DFT results

Calculations on an O atom (in C7H9O2Si; bonded to C and Si) of the adsorbed product of the step O-SiPh(OMe)2* + H2O → O-SiPh(OH)(OMe)* + MeOH (earlier: SiPh(OMe)3 binds at O-H and loses OMe as MeOH) on amorphous SiO2 with 4.1 OH per nm² (coverage 0.69 per nm²) with PBEsol ΔSCF on r²SCAN+rVV10 geometries (remark: its lab check passed, but had no case like this; one small patch, and a learned potential made the glass; the surface is metastable, as it has a lower form; the product may have lower forms) yield an O 1s core-level binding energy (CLBE, from the surface's pre-adsorption vacuum level, aligned to one measured peak) of 538.28 eV and a ΔBE(O 1s) vs. the substrate peak of 0.12 eV. With HSE06 ΔSCF on r²SCAN+rVV10 geometries, we obtain for an O atom (bonded to C and Si; one of 3 alike) of intact adsorbed Si(OEt)4 on Al2O3(0001) (α phase, clean surface) (at a coverage of 0.73/nm²) (remark: its lab check passed, but had no case like this) an O 1s core-level binding energy (CLBE, from the surface's pre-adsorption vacuum level, aligned to one measured peak) of 538.00 eV and a ΔBE(O 1s) vs. the substrate peak of 2.76 eV.